DFT results

We ran DFT (r2SCAN) on CGa2La2Ru2 (C2/m, No. 12) and found that its shortest Ru–C bond length is 1.87 Å, its shortest Ru–Ga bond length is 2.49 Å and its shortest La–C bond length is 2.80 Å. We ran DFT (r2SCAN) on CaHfO3 (Imma, No. 74) and found that its Pugh ratio (K/G) is 1.76, its P-wave velocity VP is 6.67 km/s, its sound velocity vT (shear mode) is 3.79 km/s, its average speed of sound is 4.22 km/s, its Debye temperature TD is 536 K and its lower limit of lattice thermal conductivity is 1.4 W/mK. When HfTa2Ga (Cmcm) is calculated with DFT (r2SCAN) (remark: metallic, and in good metals electrons carry most of the heat), the Pugh ratio (K/G) is 2.88, the P-wave velocity VP is 4.13 km/s, the sound velocity vT (shear mode) is 2.01 km/s, the average speed of sound is 2.26 km/s, the Debye temperature TD is 254 K and the lower limit of lattice thermal conductivity is 0.65 W/mK. When S4SiZn2 (I-42m, No. 121) is calculated with hybrid DFT (HSE06), the calculated Eg (direct) is 4.38 eV and the calculated band gap in the presence of spin-orbit coupling is 4.11 eV. When F8O2V2Zn (P-1, No. 2) is calculated with r2SCAN+rVV10, the Bader partial charge averaged over Zn sites is 1.58 e, the Bader partial charge averaged over V sites is 2.44 e, the Bader partial charge averaged over O sites is -0.60 e and the Bader partial charge averaged over F sites is -0.66 e. We ran r2SCAN shifted to the HSE06 gap on O6PtRu2 (P-3m1, No. 164) and found that its calculated absorption onset energy minus bandgap is 0.00 eV, its absorption threshold for vertical transitions at α = 10 μm⁻¹ is 1.58 eV, its absorption coefficient at 589 nm from direct transitions is 28 per μm and its ideal solar cell efficiency for a 0.5 μm thick absorber with direct absorption only is 33.1 %. We ran DFT (r2SCAN) on VZn2Al8 (C2/m) and found that its magnitude of CQ(Zn) is 2.66 MHz and its maximum zinc nuclear quadrupole resonance (NQR) frequency is 0.753 MHz. We ran DFT (r2SCAN) on Au4GeSi3Sr2 (P-4m2, No. 115) and found that its interband part of Im ε(ω) at a photon energy of 0.5 eV is 76, its interband part of Im ε(ω) at a photon energy of 0.75 eV is 33, its interband part of Im ε(ω) at a photon energy of 1 eV is 25, its interband part of Im ε(ω) at a photon energy of 1.25 eV is 17, its interband part of Im ε(ω) at a photon energy of 1.5 eV is 17 and its interband part of Im ε(ω) at a photon energy of 2 eV is 11. We ran r2SCAN+rVV10 on ZrI2Br (Ama2) and found that its DOS at the Fermi level is 0.14 per eV per atom. When Sr3Ta5O15 (P4/mbm) is calculated with DFT (r2SCAN), the Bader partial charge averaged over Sr sites is 1.68 e, the Bader partial charge averaged over Ta sites is 2.98 e and the Bader partial charge averaged over O sites is -1.33 e. We ran DFT (r2SCAN) on AuPd8Ti2 (C2/m, No. 12) and found that its cell volume per atom is 15.2 Å3/atom. We ran DFT (r2SCAN) on Y5Ag4Au (P4/mmm) and found that its real part of the dielectric function at 633 nm is -3.8 and its Im(ε) at 633 nm is 6.0. When Ag2AlLa4Zn (R-3m, No. 166) is calculated with DFT (r2SCAN), the bulk modulus B is 51 GPa. When At2Li5N (Immm, No. 71) is calculated with DFT (r2SCAN), the Pugh ratio (K/G) is 1.81, the P-wave velocity VP is 2.97 km/s, the sound velocity vT (shear mode) is 1.68 km/s, the average speed of sound is 1.86 km/s, the Debye temperature TD is 199 K and the lower limit of lattice thermal conductivity is 0.45 W/mK. We ran DFT (r2SCAN) on Cu8ZnIn3 (R3m) and found that its absorption cross section per particle volume (C_abs/V) for a small sphere immersed in water, 400 to 700 nm is 13 μm²/μm³ and its absorption cross section per particle volume (C_abs/V) for a small sphere immersed in water, 700 to 1350 nm is 3.8 μm²/μm³. When AuIn2Mg2 (I4/mmm, No. 139) is calculated with DFT (r2SCAN), the spectral width of the indefinite-permittivity range is 0.00 eV and the mean imaginary dielectric constant ε₂ due to interband transitions at wavelengths of 800 to 2500 nm is 52. When Au2Pd5Zr (Pbam, No. 55) is calculated with DFT (r2SCAN), the average QTAIM atomic volume of Zr is 12.2 Å³, the average QTAIM atomic volume of Pd is 16.0 Å³ and the average QTAIM atomic volume of Au is 18.3 Å³. When AuGe2 (Pnnm, No. 58) is calculated with DFT (r2SCAN), the zz component of the Ge electric-field-gradient tensor in its principal axis system is 8.23 ×10²¹ V/m², the EFG asymmetry parameter η at the Ge site is 0.79, the magnitude of CQ(Ge) is 39.0 MHz and the maximum germanium nuclear quadrupole resonance (NQR) frequency is 6.16 MHz. We ran DFT (r2SCAN) on FrO4Re (I41/a, No. 88) and found that its electron band mass is 2.90 m_0. When In8Sr2Zn (P4/mmm, No. 123) is calculated with DFT (r2SCAN), the 11 component of the elastic stiffness tensor in Voigt notation is 60.9 GPa, the 12 component of the elastic stiffness tensor in Voigt notation is 26.0 GPa, the 13 component of the elastic stiffness tensor in Voigt notation is 29.1 GPa, the 33 component of the elastic stiffness tensor in Voigt notation is 62.0 GPa, the 44 component of the elastic stiffness tensor in Voigt notation is 18.7 GPa and the 66 component of the elastic stiffness tensor in Voigt notation is 20.2 GPa. When Au2BaO8Sr4 (I4/mmm, No. 139) is calculated with DFT (r2SCAN), the energy separation ΔE to the next valence band is 0.12 eV. When Bi2O4SeY (P4/mmm, No. 123) is calculated with DFT (r2SCAN), the plasma frequency ωp is 2.13 eV, the √⟨v_F²⟩ is 3.80 ×10⁵ m/s, the electrical resistivity times electron MFP is 49.9 ×10⁻¹⁶ Ω m², the minimum plasma frequency is 0.38 eV, the max. plasma freq. is 2.59 eV and the ρλ along the most favorable axis is 33.9 ×10⁻¹⁶ Ω m². We ran DFT (r2SCAN) on Nb2Co2InBi (I-42d) and found that its Pugh ratio (K/G) is 2.19, its P-wave velocity VP is 5.10 km/s, its sound velocity vT (shear mode) is 2.72 km/s, its average speed of sound is 3.03 km/s, its Debye temperature TD is 345 K and its lower limit of lattice thermal conductivity is 0.86 W/mK. We ran DFT (r2SCAN) on B3Cr2 (Cmcm, No. 63) and found that its DOS at the Fermi level is 0.44 per eV per atom.